DFT results

PBEsol gives Ag3LiO6Ru2(010) in C2/m, #12 (4.4 Å thick film) a surface energy of 1.4 J/m2. PET-MAD-S 1.6 (machine-learned potential) gives Hf3Mg3Zr(0001) in P63/m, #176 (7.4 Å thick film) a surface energy of 1.5 J/m2. r2SCAN gives Ag4Zn3Zr2(001) in Fmmm, #69 (20.1 Å thick film) a surface energy of 1.3 J/m2. LDA gives the (11-20) surface of CdInAsS in R3m (12.7 Å film) (remark: doubtful: it includes the strain energy of another functional's geometry) a surface energy of 0.5 J/m2. r2SCAN gives Al4IrNi2Rh(11-20) in R-3m, #166 (8.3 Å thick film) a surface energy of 1.6 J/m2. PBEsol predicts that CoCu4Ni(010) in Cm, #8 (4.9 Å thick film) has a surface energy of 2.1 J/m2. r²SCAN+D3(BJ) predicts that HgS2SeZn2(11-20) in R3m, #160 (5.9 Å thick film) has a surface energy of 0.4 J/m2. r2SCAN gives the (111) surface of Y6In2N in Fm-3m (22.1 Å film) a surface energy of 1.1 J/m2. HISS+SOC gives the (010) surface of CaMg5Se6 in C2/m (17.6 Å film) (remark: doubtful: it includes the strain energy of another functional's geometry) a surface energy of 0.9 J/m2. HSE06 predicts that AuIn2Pd8(100) in C2/m, #12 (13.4 Å thick film) (remark: doubtful: it includes the strain energy of another functional's geometry) has a surface energy of 1.4 J/m2. LDA predicts that IrMgZn2(100) in I4/mmm, #139 (3.8 Å thick film) (remark: doubtful: it includes the strain energy of another functional's geometry) has a surface energy of 1.7 J/m2. r2SCAN predicts that Ag2InZn(100) in I4/mmm, #139 (4.1 Å thick film) has a surface energy of 0.8 J/m2. mBEEF predicts that NbO6SnTa(010) in Cm, #8 (7.7 Å thick film) (remark: doubtful: it includes the strain energy of another functional's geometry) has a surface energy of 0.4 J/m2. PET-OMat-S (machine-learned potential) predicts that GaGe2Sb(110) in I-42d, #122 (8.4 Å thick film) has a surface energy of 0.6 J/m2. HSE12 predicts that the (010) surface of ZrTi4Ir in C2/m (9.0 Å film) (remark: doubtful: it includes the strain energy of another functional's geometry) has a surface energy of 2.0 J/m2. MACE-MPA-0 (machine-learned potential) gives Cu2InSc2(100) in P4/mbm, #127 (14.3 Å thick film) a surface energy of 1.3 J/m2. PET-OMat-S (machine-learned potential) gives Co3Mn2Si(010) in Cmmm, #65 (17.9 Å thick film) a surface energy of 2.0 J/m2. HSE06 predicts that Bi3La7N2(100) in Cmmm, #65 (7.7 Å thick film) (remark: doubtful: it includes the strain energy of another functional's geometry) has a surface energy of 0.7 J/m2. HISS predicts that Al4InN5(100) in I-4, #82 (3.5 Å thick film) (remark: doubtful: it includes the strain energy of another functional's geometry) has a surface energy of 3.5 J/m2. HSE06 predicts that CoHf2Sn(010) in P21/m, #11 (7.2 Å thick film) (remark: doubtful: it includes the strain energy of another functional's geometry) has a surface energy of 1.7 J/m2. HSE06 gives AuBi2Cu3Sn2(11-20) in P3m1, #156 (4.3 Å thick film) (remark: doubtful: it includes the strain energy of another functional's geometry) a surface energy of 0.6 J/m2. LDA predicts that Pb4SSe4Sn(100) in I4/m, #87 (14.3 Å thick film) (remark: doubtful: it includes the strain energy of another functional's geometry) has a surface energy of 0.5 J/m2. HSE06 gives CoLaSb2(100) in P4/nmm, #129 (6.5 Å thick film) (remark: doubtful: it includes the strain energy of another functional's geometry) a surface energy of 0.8 J/m2. PET-OMat-S (machine-learned potential) predicts that CdCu2S2SiTe2(110) in Fmm2, #42 (11.5 Å thick film) has a surface energy of 0.3 J/m2. HSE06 gives Rh2Si(100) in Pnma, #62 (10.7 Å thick film) (remark: doubtful: it includes the strain energy of another functional's geometry) a surface energy of 2.4 J/m2. PBEsol predicts that the (10-10) surface of Pd2Bi in P-62m (6.7 Å film) has a surface energy of 1.0 J/m2. HSE06 gives Br4Cs5H(001) in I4/mmm, #139 (17.6 Å thick film) a surface energy of 0.1 J/m2. PET-MAD-S 1.6 (machine-learned potential) predicts that α-C3Mg2(001) (5.6 Å thick film) has a surface energy of 1.1 J/m2. LDA gives the (100) surface of LaAuInGa2 in Imm2 (6.5 Å film) (remark: doubtful: it includes the strain energy of another functional's geometry) a surface energy of 1.2 J/m2. r²SCAN+rVV10 predicts that Cr4V5Zn(101) in P4/mmm, #123 (5.7 Å thick film) has a surface energy of 3.4 J/m2. MS-B86bl predicts that Cu2SnTe3(010) in Imm2, #44 (12.9 Å thick film) (remark: doubtful: it includes the strain energy of another functional's geometry) has a surface energy of 0.2 J/m2. r²SCAN+SOC predicts that Ag2Ba2CaS4(010) in C2/m, #12 (4.0 Å thick film) (remark: doubtful: it includes the strain energy of another functional's geometry) has a surface energy of 0.5 J/m2.